amino-functionalized HfO<sub>2</sub>(001) (monoclinic phase, μ-NH<sub>2</sub> coverage 3.8/nm², μ-OH coverage 3.8/nm²), reaction [C6H6N]* + HfCl4 → Cl* + [C6H6N]HfCl3 at a full inhibitor layer of aniline (bound by aniline + NH2* → C6H6N* + NH3; 3.8 per nm²), surface cell area 1.06 nm²; rev-vdW-DF2//r2SCAN+rVV10 (remark: not checked against measurements; in the adsorbed product the ligand only bridges to the surface; the slab has a lower form); reaction energy (from the separated reactants to the adsorbed products): 0.00 eV